HSE06 gives N on O's site in InGaZnO4 [P2/m] (Ga and Zn ordered in rows, charge +1, spin 1, on the O site with 2 Ga and 2 Zn at a mean 1.99 Å, about Cs symmetry, nucleus: In with 6 O at 2.15 to 2.25 Å, 3.12 Å from the atom with the most spin) (remark: this charge is never the stable one; the isotropic part lacks core polarization) a principal ¹¹⁵In hyperfine coupling constant of smallest magnitude of -23.2 MHz, a ¹¹⁵In A-tensor principal component (middle in magnitude) of -23.4 MHz and a ¹¹⁵In HFC tensor principal value of greatest magnitude of -23.8 MHz.

HSE06 gives the point defect N_O in bixbyite indium oxide [Ia3̄] (charge 0, spin 1/2, about C1 symmetry, nucleus: In with 5 O at 2.17 to 2.21 Å and 1 N at 2.19 Å, 2.19 Å from the atom with the most spin) (remark: the isotropic part lacks core polarization) a principal ¹¹⁵In hyperfine coupling constant of smallest magnitude of -160 MHz, a ¹¹⁵In A-tensor principal component (middle in magnitude) of -164 MHz and a ¹¹⁵In HFC tensor principal value of greatest magnitude of -169 MHz.

HSE06 gives the point defect V_P in InP (indium phosphide) (charge 0, spin 1/2, about D2d symmetry, nucleus: In with 4 P at 2.56 to 2.57 Å, 4.33 Å from the atom with the most spin, mean of 8 alike) (remark: this charge is never the stable one; a mean over unlike nuclei or directions; the isotropic part lacks core polarization) a principal ¹¹⁵In hyperfine coupling constant of smallest magnitude of 58.0 MHz, a ¹¹⁵In A-tensor principal component (middle in magnitude) of 58.9 MHz and a ¹¹⁵In HFC tensor principal value of greatest magnitude of 70.8 MHz.